Simulation summary

| formula | symmetry | system | theory | remark | result | experiment |
|---|---|---|---|---|---|---|
| Rh2Ge | - | thin film exposing the (100) face, ca. 11 Å thick | HSEsol | - | work function Φ 4.65 eV | - |
| Zn4SbP3I4 | Cm | - | PBE0 | doubtful: it includes the strain energy of another functional's geometry | alloy formation enthalpy from the Cmcm parent compounds ZnSbI and ZnPI -7.136 meV/atom | - |
| Cd7ZnSe5Te3 | P3m1 | neutral vacant Cd site (Va_Cd) (site 5 of 7), 48-site supercell | DFT-PBEsol | doubtful: the moment doesn't fit the electron count, so bands are partly filled on this k-mesh | cell spin magnetic moment 0.667 Bohr magnetons; highest spin moment of any atom 0.084 Bohr magnetons | - |
| MgZr4N5 | I4/m | - | MACE-MPA-0 (machine-learned potential) | - | volume per atom 11.9 Å³ per atom | - |
| (100)-oriented La3NOS2 surface | C2/m | film 7.8 angstroms in thickness | hybrid DFT (HSE06) | - | surface energy per unit area 1.26 J/m^2 | - |
| In9Sn2Bi | P4/mmm | neutral C in an interstitial position (C_i), 24-site supercell | r²SCAN+D3(BJ)-ATM | doubtful: the cells may differ in a second way, such as a distortion that only some of them made, so their differences needn't come from the stated change | mean density of states in a window of roughly ±0.4 eV centred on EF 0.448 states/eV per atom | - |
| InSn3Te4 | P4/mmm | neutral vacant Te site (Va_Te) (next to 6 Sn), 32-atom cell, chemical potentials of the pure elements | rev-vdW-DF2 | doubtful: it includes the strain energy of another functional's geometry | E_f 1.47 eV | - |
| ZnIn2 | Fm-3m | Hg substituting for In, 1 in 16 | r²SCAN+SOC | doubtful | mean density of states in a window of roughly ±0.4 eV centred on EF 0.329 states/eV per atom | - |
| Mg3V2O8 | Cmce | - | OFR2 | - | calculated width of the largest electronic gap close to EF 3.373 eV; calculated energy gap between occupied and unoccupied states 3.373 eV | optical gap 3.85 eV (fundamental absorption boundary, optical absorption) |
| G-phase MnAl12 | - | Cd replacing Al (Cd_Al), site fraction 1/24 | HISS+SOC | - | mean density of states in a window of roughly ±0.4 eV centred on EF 0.232 states/eV per atom | - |
| In6AsSb5 | P4mm | Cd substituting for In (next to 2 In and 8 Sb), 1 in 12 | PET-MAD-S 1.6 (machine-learned potential) | - | substitutional energy 0.05 eV | - |
| Ti2CoCu | P4mm | - | GAM | - | mean density of states in a window of roughly ±0.4 eV centred on EF 0.979 states/eV per atom; spin polarisation of the electronic states near the Fermi level -13.09 %; highest spin moment of any atom 1.469 Bohr magnetons | - |
| (100)-oriented Nb3Ge2 surface | P4/mbm | film 13.6 angstroms in thickness | HSE03 | - | mean density of states in a window of roughly ±0.2 eV centred on EF 0.438 states/eV per atom | - |
| Hg6SeSTe4 | Cm | - | DFT (r2SCAN) | - | volume per atom 32.9 Å³ per atom | - |
| Al2NP | R3m | C substituting for N, 1 in 7 | r²SCAN+D3(BJ) | - | unit cell dimension a 3.411 Å; length of lattice vector c 17.59 Å; average bond length at the dopant site (4 nearest neighbors) 1.998 Å; relative change in volume per atom -0.185 % | - |
| TiPt2S5Se | P3m1 | Sb replacing Se (Sb_Se), site fraction 1/4 | r²SCAN+D3(BJ) | - | unit cell dimension a 3.534 Å; length of lattice vector c 15.96 Å; average bond length at the dopant site (3 nearest neighbors) 2.842 Å; relative change in volume per atom -1.206 % | - |
| SnZnSeTe | Cm | neutral Zn vacancy, 36-atom cell, from the pure elements | r²SCAN+SOC | doubtful: it includes the strain energy of another functional's geometry | E_f 1.24 eV | - |
| MgZr3Pd12 | P4/mmm | neutral vacant Zr site (Va_Zr) (site 1 of 2), 32-site supercell | r²SCAN+SOC | - | mean density of states in a window of roughly ±0.4 eV centred on EF 0.679 states/eV per atom | - |
| IrPtSi | F-43m | Bi replacing Si (Bi_Si), site fraction 1/8 | rev-vdW-DF2 | doubtful: it includes the strain energy of another functional's geometry | substitutional energy 4.32 eV | - |
| Cs2LiTlCl6 | Fm-3m | neutral vacant Cl site (Va_Cl), 30-site supercell | DFT-PBEsol | doubtful: the moment doesn't fit the electron count, so bands are partly filled on this k-mesh | cell spin magnetic moment 0.778 Bohr magnetons; highest spin moment of any atom 0.222 Bohr magnetons | - |
| Zn2Ge3O8 | - | (100) film, about 10 Å thick (on the ordered crystal's own axes), with Cd for the outermost Zn | DFT (r2SCAN) | - | electron affinity (EA) 2.63 eV | - |
| RuAl6 | Cmcm | In replacing Al (In_Al) (site 3 of 3), site fraction 1/24 | DFT (r2SCAN) | - | unit cell dimension a 7.505 Å; length of lattice vector b 6.574 Å; length of lattice vector c 8.959 Å; average bond length at the dopant site (11 nearest neighbors) 2.910 Å; relative change in volume per atom 1.708 % | - |
| La2Y3Bi4Sb | Imm2 | - | MACE-MPA-0 (machine-learned potential) | - | volume per atom 33.6 Å³ per atom | - |
| La3GdCd12 | P-6m2 | - | hybrid DFT (HSE06) | - | mean density of states in a window of roughly ±0.4 eV centred on EF 0.515 states/eV per atom; spin polarisation of the electronic states near the Fermi level -2.63 %; highest spin moment of any atom 7.285 Bohr magnetons | - |